formula & space group & system & theory & remark & substitution energy [eV] \\
\hline
orthorhombic CaCl$_{2}$ & Pnnm & Se$_{Cl}$, substituted fraction x = 1/16 & r2SCAN & - & 3.08 \\
rock-salt HfC & - & vanadium at the Hf position, substituted fraction x = 1/16 & PBE & doubtful & 1.92 \\
Al$_{4}$As$_{3}$Sb & Pmm2 & Te$_{Sb}$, substituted fraction x = 1/4 & SevenNet-0 (machine-learned potential) & - & -0.26 \\
CuPdSi$_{2}$Ge$_{2}$ & R3m & Ga$_{Si}$ (10-fold site), substituted fraction x = 1/8 & PET-MAD-S 1.6 (machine-learned potential) & - & -0.84 \\
CSi$_{5}$ & P-6m2 & Sb$_{Si}$ (site 5 of 5), substituted fraction x = 1/30 & SevenNet-0 (machine-learned potential) & - & 0.65 \\
tantalum niobium nitride (TaNb$_{2}$N$_{3}$) & P-6m2 & W$_{Ta}$, substituted fraction x = 1/4 & PBEsol & - & 1.54 \\
wurtzite AlAs & P6$_{3}$mc & Zn$_{Al}$, substituted fraction x = 1/18 & SevenNet-l3i5 (machine-learned potential) & - & 0.61 \\
B2 YMg & Pm-3m & Ag$_{Y}$, substituted fraction x = 1/16 & LDA & doubtful: it includes the strain energy of another functional's geometry & 0.48 \\
hafnium zirconium nitride (HfZrN$_{2}$) & P-1 & Sc$_{Zr}$, substituted fraction x = 1/8 & PET-OMat-S (machine-learned potential) & - & -0.64 \\
Mo2SSeTe2 & P3m1 & Ta substituting for Mo (next to 3 S and 3 Te), 1 in 8 & MACE-MPA-0 (machine-learned potential) & doubtful: it includes the strain energy of another functional's geometry & -0.18 \\
yttrium nitride (YN) & P6$_{3}$/mmc & Si$_{N}$, substituted fraction x = 1/24 & LDA & doubtful: it includes the strain energy of another functional's geometry & 6.27 \\
thortveitite-type Mg$_{2}$As$_{2}$O$_{7}$ & C2/m & P$_{As}$, substituted fraction x = 1/6 & LDA & doubtful: it includes the strain energy of another functional's geometry & -4.04 \\
Ti$_{4}$C$_{3}$N & R-3m & B$_{N}$, substituted fraction x = 1/4 & r2SCAN & - & 2.93 \\
mercury zinc telluride (HgZnTe$_{2}$) & P3m1 & Sb$_{Te}$ (next to 1 Hg and 3 Zn), substituted fraction x = 1/18 & PBEsol & - & 1.00 \\
alpha-Si$_{3}$N$_{4}$ & - & S$_{N}$ (site 3 of 4), substituted fraction x = 1/16 & MACE-MPA-0 (machine-learned potential) & - & 3.22 \\
gallium aluminum arsenide (Ga$_{2}$AlAs$_{3}$) & Cm & Bi$_{As}$ (next to 1 Al and 3 Ga), biaxial ε$_{∥}$ = -1% on (001), doping level 1/15 & PBE & doubtful: it includes the strain energy of another functional's geometry & 1.46 \\
2H-MoTe$_{2}$ & - & Fe$_{Mo}$, substituted fraction x = 1/8 & LDA & - & 1.54 \\
Ni$_{2}$LuB$_{2}$C & I4/mmm & S$_{B}$, substituted fraction x = 1/10 & PBE & doubtful: it includes the strain energy of another functional's geometry & 1.32 \\
Pb$_{2}$CGe & R3m & B$_{C}$, substituted fraction x = 1/7 & PET-OMAD-S (machine-learned potential) & - & -1.41 \\
vanadium sulfide (V$_{5}$S$_{4}$) & I4/m & Te$_{S}$, substituted fraction x = 1/12 & r2SCAN & - & 2.29 \\
SiGe & Imm2 & Sn substituting for Ge, 1 in 16 & PBE & - & 0.32 \\
Ta3AlC2 & P63/mmc & O substituting for C, 1 in 16 & r2SCAN & doubtful: it includes the strain energy of another functional's geometry & -1.03 \\
Hf$_{5}$C$_{2}$N$_{3}$ & C2/m & S$_{N}$ (site 1 of 2), substituted fraction x = 1/9 & PBE & - & 2.34 \\
scandium indium nitride (ScInN$_{2}$) & R-3m & Hf$_{Sc}$, substituted fraction x = 1/7 & PBEsol & doubtful & 0.85 \\
InGaP2 & R3m & Pb substituting for In (site 1 of 2), 1 in 8 & PW91 & doubtful: it includes the strain energy of another functional's geometry & 1.52 \\
Mo$_{4}$S$_{5}$Te$_{3}$ & P3m1 & Ta$_{Mo}$ (site 4 of 4), substituted fraction x = 1/16 & MACE-MPA-0+D3(BJ) (machine-learned potential) & - & 0.07 \\
intermetallic TiWAl$_{6}$ & P4/mmm & vanadium at the W position, substituted fraction x = 1/4 & PBEsol & - & -0.66 \\
calcium nickel lead silicide (CaNi$_{4}$PbSi$_{2}$) & P-6m2 & Pt$_{Ni}$ (7-fold site), substituted fraction x = 1/16 & PBE & doubtful: it includes the strain energy of another functional's geometry & -0.48 \\
vanadium selenide (VSe$_{2}$) & - & Sb$_{V}$ in a sheet, in-plane biaxial strain ε = +1.6%, substitution fraction 1/12 & PBEsol & not the ground state & 2.39 \\
Al$_{4}$Se$_{3}$S & P3m1 & Sn$_{Al}$ (site 2 of 4), substituted fraction x = 1/16 & LDA & doubtful: it includes the strain energy of another functional's geometry & 1.52 \\
strontium gallium aluminum silicide (SrGaAl$_{2}$Si) & P-3m1 & In$_{Ga}$, substituted fraction x = 1/8 & r2SCAN & - & 0.37 \\
lanthanum silver copper silicide (La$_{2}$AgCuSi$_{2}$) & P-6m2 & In$_{Ag}$, substituted fraction x = 1/4 & PBEsol & - & -0.17 \\